DFT results

- Ag4 Cu1 Ni1 Sn2 [Pm], [100] axis strained uniaxially by +1%: DFT-LDA density of states N(E) averaged over approximately E<sub>F</sub> ± 0.2 eV 0.357 states/eV per atom
- Al1 Co2 Si2 [P-3m1], -2% biaxial strain parallel to (0001): HSE06 hybrid DFT density of states N(E) averaged over approximately E<sub>F</sub> ± 0.2 eV 0.194 states/eV per atom
- CaIr5 [P6/mmm]: LDA (VWN) density of states N(E) averaged over approximately E<sub>F</sub> ± 0.2 eV 1.435 states/eV per atom
- Ce1 Pt1 Si1 [I4<sub>1</sub>md], pressurized to 1.5 GPa: OFR2 density of states N(E) averaged over approximately E<sub>F</sub> ± 0.2 eV 1.605 states/eV per atom
- Nb2AuC [P63/mmc]: MS-B86bl density of states N(E) averaged over approximately E<sub>F</sub> ± 0.2 eV 0.520 states/eV per atom
- Ge1 Mn1 S4 [C2/m]: MS0 density of states N(E) averaged over approximately E<sub>F</sub> ± 0.2 eV 0.097 states/eV per atom, spin polarization P close to the Fermi level -4.34 %, largest local magnetic moment (spin contribution) 2.930 μ_B
- Hf2 Mo1 N2 V1 [Amm2]: DFT (PBEsol) density of states N(E) averaged over approximately E<sub>F</sub> ± 0.2 eV 0.659 states/eV per atom
- Sr6Pt2Au [P-31m]: DFT (PBEsol) (remark: doubtful: the k-mesh, or the interpolation on it, may be too coarse) density of states N(E) averaged over approximately E<sub>F</sub> ± 0.2 eV 0.508 states/eV per atom